Calculated properties

Q: What does HSE06 give for NaMg₂AlSe₄ (sodium magnesium aluminum selenide) (space group No. 121)?
A: The a is 6.242 Å, the cell parameter along the c axis is 10.83 Å, the ρ is 3.263 g/cc, the nearest-neighbor distance averaged over all atoms is 2.491 Å and the min. internuclear distance is 2.385 Å.

Task: estimate the PBEsol result for the (100) facet of BaIr₂GaSn intermetallic (space group No. 129) (slab thickness = 4.4 Å).
Answer: surface energy 0.8 J/m2

Task: estimate the r2SCAN result for the neutral arsenic self-interstitial in In₅Al₂PAs₆ (space group No. 44) (supercell size: 28 atoms).
Answer: largest displacement of a host atom 1.223 Å

Task: estimate the HSE06 result for LaPdSi₂ (lanthanum palladium silicide) (space group No. 63).
Answer: electronic density of states near the Fermi level (within about 0.4 eV) 0.322 states/eV per atom

Q: What does PBEsol give for SrAg3Ga4 (space group P4/mmm)?
A: The atomic volume is 20 Å³ per atom.

Q: What does PBEsol give for oxygen on the carbon site in TiTa₂C₂ (titanium tantalum carbide) (space group No. 15) (substituted fraction x = 1/12)?
A: The substitutional energy is -2.4 eV.

Q: What does mTASK give for a neutral In vacancy (next to 4 As) in In2Al3PAs4 (space group Imm2) (30-atom cell)?
A: The calculated maximum bandgap in the neighbourhood of the Fermi energy is 2.001 eV and the calculated energy of the lowest unoccupied state relative to the highest occupied state is 0.000 eV.

Task: estimate the PET-OMat-S (machine-learned potential) result for the (10-10) facet of BaIrRh₂In₄ intermetallic (space group No. 166) (slab thickness = 6.5 Å).
Answer: surface energy 1.0 J/m2

Task: estimate the HSE12s result for Ba₈Ca intermetallic (space group No. 139).
Answer: electronic density of states near the Fermi level (within about 0.2 eV) 1.295 states/eV per atom

Q: What does optB88-vdW give for a neutral Se vacancy (site 2 of 3) in a sheet of WMoSSe3 (36-atom cell)?
A: The calculated maximum bandgap in the neighbourhood of the Fermi energy is 1.097 eV and the calculated energy of the lowest unoccupied state relative to the highest occupied state is 1.097 eV.

Q: What does N12 give for neutral oxygen in an interstitial position in AuCu₂Sn₃ intermetallic (space group No. 164) (supercell size: 36 atoms)?
A: The electronic density of states near the Fermi level (within about 0.4 eV) is 0.346 states/eV per atom.

Q: What does PBEsol give for the (10-10) facet of Nb₆FeAs₂ (niobium iron arsenide) (space group No. 189) (slab thickness = 12.2 Å)?
A: The E_vac − EF is 4.2 eV.

Q: What does PBEsol+D3(BJ) give for AgCuAl₂Se₄ (silver copper aluminum selenide) (space group No. 38)?
A: The average electron effective mass is 0.12 m_0.

Task: estimate the r2SCAN+SOC result for Ca substituting for Mg (next to 4 Pt and 4 Rh) in Mg3RhPt2 (space group P-3m1) (1 in 24).
Answer: electronic density of states near the Fermi level (within about 0.4 eV) 0.242 states/eV per atom

Task: estimate the PBEsol result for the (110) facet of Fe₄Co₃PtNi₂ intermetallic (space group No. 99) (slab thickness = 6.0 Å).
Answer: nearest-neighbor distance averaged over all atoms 2.380 Å, slab thickness d between the centres of the outermost atoms 4.126 Å and min. internuclear distance 2.312 Å

Q: What does PET-OMat-S (machine-learned potential) give for CuCd₂GaTe₃S (space group No. 8)?
A: The formation energy is -0.4 eV atom⁻¹.

Q: What does PBEsol give for the (010) facet of Al₂Cu intermetallic (space group No. 11) (slab thickness = 8.4 Å)?
A: The E_vac − EF is 4.3 eV.

Q: What does HSE06 give for In substituting for Si in Zr3SiN (space group Cmcm) (1 in 6)?
A: The substitutional energy is 1.9 eV.

Q: What does TASK give for Y₅Sc₃ intermetallic (space group No. 99)?
A: The electronic density of states near the Fermi level (within about 0.4 eV) is 1.567 states/eV per atom.

Q: What does PBEsol give for the (010) facet of Cr₂Pd₆Ni intermetallic (space group No. 69) (slab thickness = 11.1 Å) (remark: not the ground state)?
A: The E_vac − EF is 4.9 eV.

Q: What does rVV10 give for a freestanding sheet of 14H-plumbous iodide (space group No. 156) (N = 4 layers)?
A: The EA is 4.2 eV.

Q: What does HSE06 give for HfTiMoNi (space group F-43m)?
A: The electronic density of states near the Fermi level (within about 0.2 eV) is 0.376 states/eV per atom and the average Fermi velocity is 4.112 10⁵ m/s.

Task: estimate the r2SCAN-L result for yttrium on the hafnium site in HfZr₂Ru₃ intermetallic (space group No. 123) (substituted fraction x = 1/4).
Answer: electronic density of states near the Fermi level (within about 0.4 eV) 0.295 states/eV per atom

Q: What does OFR2 give for Br substituting for Te (site 2 of 2) in In4SbTe3 (space group I4/mmm) (1 in 12)?
A: The electronic density of states near the Fermi level (within about 0.4 eV) is 0.366 states/eV per atom.

Q: What does BEEF-vdW give for a neutral Zn vacancy in Fe2IrZn (space group Cmmm) (32-atom cell, from the pure elements) (remark: doubtful: it includes the strain energy of another functional's geometry)?
A: The E_f is 1.2 eV.

Q: What does r2SCAN+D3(BJ) give for a freestanding sheet of discandium trisulfide (space group No. 164) (N = 2 layers)?
A: The cleavage energy Ecl is 0.3 J/m2.

Q: What does HISS give for the (010) facet of MgCd₄Se₂Te₃ (space group No. 8) (slab thickness = 4.5 Å) (remark: doubtful: it includes the strain energy of another functional's geometry)?
A: The surface energy is 0.3 J/m2.

Task: estimate the r2SCAN result for Se substituting for Sb in famatinite Cu3SbS4 (space group I-42m) (1 in 4).
Answer: a 5.366 Å, cell parameter along the c axis 10.70 Å, mean dopant–neighbour distance over the 4 closest atoms 2.452 Å and relative change in volume per atom -0.578 %

Q: What does PBEsol give for the (010) surface of LaCrSe3 (space group Pnma) (5.9 Å film)?
A: The largest on-site spin moment is 2.831 μB.

Task: estimate the r2SCAN+SOC result for the (001) surface of Zr2IrP (space group P21/m) (21.2 Å film) (remark: doubtful: it includes the strain energy of another functional's geometry).
Answer: surface energy 1.9 J/m2

Task: estimate the r2SCAN result for hexagonal Gd2O2S (space group P-3m1).
Answer: net magnetic moment μ 2.8 Bohr magnetons per atom

Q: What does optPBE-vdW give for tantalum on the titanium site in TiRhPdCu intermetallic (space group No. 47) (substituted fraction x = 1/8)?
A: The electronic density of states near the Fermi level (within about 0.4 eV) is 0.570 states/eV per atom.